| compound | symmetry | functional | result |
|---|---|---|---|
| C6H9N3Se2 | P21 | rVV10 | formation energy from the elements 0.0 eV atom⁻¹ |
| BiAuS | P1 | r2SCAN+D3(BJ)-ATM | cell volume per atom 27 Å³ per atom |